Q: What does r²SCAN+rVV10 give for the body-centered tetragonal In(001)/tetragonal TiGa3(112) interface?
A: The work of separation is 1.41 J/m^2, the minimum distance across the interface d_min is 2.82 Å and the work function difference (In minus TiGa3) is -0.154 eV.

Task: estimate the r²SCAN+rVV10 result for the cubic PbS(100)/tetragonal LaCuOSe(100) interface.
Answer: work of separation 0.706 J/m^2, minimum distance across the interface d_min 2.77 Å and interface dipole Δ 0.545 eV